LDA run on tetragonal FeCu₃ in No. 139 finished: magnetic moment = 0.68 Bohr magnetons per atom
r2SCAN run on rhombohedral Co₄ZnSi₃ in No. 146 finished: magnetic moment = 0.27 Bohr magnetons per atom
PBEsol run on tetragonal TiNbAu₈ in No. 83 finished: magnetic moment = 0.05 Bohr magnetons per atom
HSE06 run on tetragonal La₂CrRu₃P₄ in No. 115 (remark: doubtful) finished: magnetic moment = 0.34 Bohr magnetons per atom
HISS run on KMnCl3 in Pm-3m, -3% biaxial strain in the (111) plane finished: magnetic moment = 0.00 Bohr magnetons per atom
r2SCAN run on tetragonal CeScNi₂Bi₂ in No. 115 finished: magnetic moment = 0.16 Bohr magnetons per atom
HLE16 run on trigonal Mn₂GeBr₆ in No. 163 finished: magnetic moment = 1.11 Bohr magnetons per atom
HSE06 run on tetragonal MnNi₂Ga₃ in No. 123 (remark: not the ground state) finished: magnetic moment = 0.00 Bohr magnetons per atom
HSEsol run on cubic ordered PuSe₀.₂₅S₀.₇₅ in No. 221, +2.4% isotropic strain within the (001) plane finished: magnetic moment = 2.95 Bohr magnetons per atom
r2SCAN run on tetragonal BaVMnP₂ in No. 119 (remark: doubtful) finished: magnetic moment = 0.35 Bohr magnetons per atom
PBEsol run on trigonal Tl₂LiMnH₆ in No. 164, at 6 GPa finished: magnetic moment = 0.20 Bohr magnetons per atom
PBEsol run on α-TeVO₄, +0.5% isotropic strain within the (100) plane finished: magnetic moment = 0.17 Bohr magnetons per atom
PBEsol+SOC run on cubic PuAl₃ finished: magnetic moment = 0.00 Bohr magnetons per atom
TM run on tetragonal SrCuMnGe₂ in No. 119, uniaxially strained by +3% along [001] (remark: doubtful: the cell isn't fully relaxed) finished: magnetic moment = 0.73 Bohr magnetons per atom
SOGGA11 run on tetragonal Pt₅NiP in No. 123 finished: magnetic moment = 0.00 Bohr magnetons per atom
rVV10 run on trigonal VWS₃Se in No. 156, at 6 GPa finished: magnetic moment = 0.13 Bohr magnetons per atom